[r²SCAN] cubic NiZn3 (Pm-3m): plasma frequency = 8.36 eV, rms electron group velocity at EF = 10.0 ×10⁵ m/s, ρ·λ = 7.12 ×10⁻¹⁶ Ω m²
[r²SCAN] La2GaAl2 (C2/m): Vzz(Ga) = -1.27 ×10²¹ V/m², quadrupole asymmetry parameter for gallium = 0.28, absolute value of eQV_zz/h at the gallium nucleus = 5.25 MHz, highest-frequency Ga NQR line = 2.66 MHz